Simulation summary

[hybrid DFT (HSE06)] CrTiCN (P4mm, #99): magnetization M = 0.63 Bohr magnetons per atom
[N12-SX] BaMg3(110) surface (Fm-3m, #225), film thickness 16.5 Å: DOS within ~0.2 eV of EF = 0.543 states/eV per atom
[DFT (PBEsol)] Mg5Zn4 (I4/mmm, #139) (remark: without LO-TO splitting): highest Γ-point phonon frequency = 298 1/cm
[hybrid DFT (HSE06)] A15 Ti3Pt, Ir at the Pt position (Ir_{Pt}), 1-in-8 replacement: substitution energy = 0.34 eV
[DFT (PBEsol)] Mn2CoIrNi5 (Cm, #8): power reflection coefficient at 589 nm = 69.77 %, real part of the complex refractive index at 589 nm = 3.037, real part of the complex refractive index at 193 nm = 1.115, optical extinction coefficient at a wavelength of 193 nm = 2.002
[DFT (r2SCAN)] CaCd3O4 (P4/mmm, #123), Sb at the Cd position (Sb_{Cd}) (site 2 of 2), 8.33% Sb-doped: lattice constant a = 3.393 Å, cell parameter along the c axis = 9.466 Å, ⟨dNN⟩ (dopant site, 6-fold coordination) = 2.343 Å, ΔV/V (per-atom volumes) = 2.134 %
[HISS] B11 TiAg(101) surface, film thickness 8.1 Å: workfunction = 4.19 eV
[DFT (PBEsol)] Hf4CN3 (P4/mmm), (110) surface, 9.1 Å film: computed electronic band gap = 0.00 eV
[B1WC] VS2N3Br2 (P-1, #2), neutral interstitial Xe (Xe_{i}), 32-atom supercell: computed max. energy gap near EF = 1.673 eV, computed energy of the lowest unoccupied state relative to the highest occupied state = 1.673 eV
[r²SCAN+rVV10] NbNiSi (P4/nmm, #129), Ga at the Si position (Ga_{Si}), 1-in-8 replacement: DOS within ~0.4 eV of EF = 0.672 states/eV per atom
[DFT (r2SCAN)] Heusler LiNi2Ge (Fm-3m), Pt substituting for Ni, 1 in 16: lattice constant a = 5.648 Å, ⟨dNN⟩ (dopant site, 8-fold coordination) = 2.512 Å, ΔV/V (per-atom volumes) = 1.713 %
[WC] InP (P42/mnm), (001) surface, 18.7 Å film: electron affinity = 4.39 eV [experiment: InP (F-43m): electron affinity = 4.4 eV (300 K)]